Calculated properties

Compound & Space group & System & Functional & Result & experiment \\
\hline
GaIn3P4 & P-43m & - & r2SCAN's bands fitted to HSE06's (with spin-orbit coupling) & band gap of the bands used, in HSE06 with spin-orbit coupling 1.55 eV & - \\
brownmillerite barium indium oxide & - & - & hybrid DFT (HSE06) & energy of formation -2.11 eV per atom & - \\
YTlSn & Cmcm & - & r2SCAN+rVV10 & plasma frequency along a 4.06 eV; plasma frequency along b 3.99 eV; plasma frequency along c 6.18 eV; highest plasma frequency of any direction 6.18 eV & - \\
Ag2BeGeSe4 & I-4 & - & r2SCANh, of the electrons alone, at long wavelengths & birefringence 0.043; refractive index 2.689 & - \\
Cl4FSb & I-4 & - & HSE06 with spin-orbit coupling where it matters, at 300 K & density-of-states mass of the electrons in HSE06 0.70 mₑ & - \\
Cd3SeTe2 & Cc & temperature: 600, carriers: holes, doping: 19 & AMSET, without screening, in r2SCAN with spin-orbit coupling & mobility of holes at 600 K by AMSET 16 cm²/(V s); Seebeck coefficient with 10¹⁹ holes per cm³ at 600 K by AMSET 393 μV/K; peak power factor with holes at 600 K by AMSET 9.4 μW/(cm K²) & - \\
huntite-type erbium aluminium borate & - & - & PBEsol, with HSE06's band energies & momentum relaxation time of holes 3 fs; hole mobility along c, where the crystal is tetragonal, trigonal or hexagonal 0.0 cm²/(V s); hole mobility from full matrix elements, along the best axis 0.0 cm²/(V s); size of the Seebeck coefficient with 10¹⁸ holes per cm³, by that model 830 μV/K; holes' density-of-states mass on HSE06's bands 25.46 mₑ; electron mobility in the basal plane, where the crystal is tetragonal, trigonal or hexagonal 2 cm²/(V s) & - \\
dicopper sulfide (Cu2S) & P4_32_12 & - & DFT (r2SCAN) & bulk modulus 103 GPa & - \\
AgGaSe4Zn2 & I-42m & - & hybrid DFT (HSE06) & lattice thermal conductivity in its best direction at 300 K by the Boltzmann equation in HSE06 3.67 W/(m K) & - \\
Hf3NZn & Cmcm & - & DFT-PBEsol & resistivity at 300 K 49.7 μΩ cm & - \\
Cd2Na7 & P-3m1 & (10-10)-oriented surface & r2SCAN+rVV10 & work function 2.65 eV & - \\
FeGaMn14 & Cmmm & - & DFT (r2SCAN) & net moment 0.49 μB per atom & - \\
Ag2Ga2Te3S & C2 & (30-1) surface & r2SCAN+rVV10 & surface energy 0.46 J/m² & - \\
wurtzite gallium monophosphide & - & - & TASK & computed excess of the least direct gap over the band gap in TASK 0.00 eV & - \\
In2OY4 & P2_1/m & - & hybrid DFT (HSE06) & free path beyond which half of the heat is carried at 300 K by the Boltzmann equation in HSE06 24.9 nm; share of the heat-carrying phonons' scattering that is by four-phonon collisions at 300 K by the Boltzmann equation in HSE06 6.7 % & - \\
KAgSn3 & I4mm & (100) surface & DFT (r2SCAN) & work function 3.71 eV & - \\
O6Sc3Y & Ia-3 & (111)-oriented surface & r2SCAN+rVV10 & ionization potential 6.11 eV & - \\
Cu2Te3Y & C2/m & - & DFT (r2SCAN) & free path beyond which half of the heat is carried at 300 K by the Boltzmann equation in r2SCAN 25.9 nm; share of the heat-carrying phonons' scattering that is by four-phonon collisions at 300 K by the Boltzmann equation in r2SCAN 15.2 % & - \\
B2MgO6Ra2 & R-3m & (0001)-oriented surface & DFT (r2SCAN) & surface energy 0.36 J/m² & - \\
cadmium(II) telluride (CdTe) & R3m & - & hybrid DFT (HSE06) & computed band gap 1.52 eV & CdTe (phase not stated): band gap 1.5 eV (bulk crystal) \\
Fe3Pd5 & Cmmm & - & DFT (r2SCAN) & bulk modulus 180 GPa & - \\
OsRu8 & I4/mmm & - & DFT (r2SCAN) & net moment 0.00 μB per atom & - \\
NiAl2 & I4/mmm & (103) surface, no spin & DFT (r2SCAN) & work function 4.32 eV & - \\
Ca2GaSi3 & Imm2 & - & linear response in PBEsol & electron-phonon coupling λ 0.57 & - \\